When Cd6Co in #148 is calculated with SevenNet-l3i5 (machine-learned potential), the polycrystalline shear modulus in the Voigt-Reuss-Hill approximation is 4.26 GPa, the Young's modulus E in the Hill approximation is 12.51 GPa, the c11 is 69.03 GPa, the c12 is 62.47 GPa, the c13 is 56.37 GPa and the c33 is 73.61 GPa.